{"compound": "TiMnPtAl", "space_group": "F-43m", "system": "Sc substituting for Ti, 1 in 8", "method": "v2-sregTM", "remark": "doubtful: the moment doesn't fit the electron count, so bands are partly filled on this k-mesh", "total magnetic moment per cell [μ_B]": 0.778, "maximum site-projected spin moment [μ_B]": 0.130}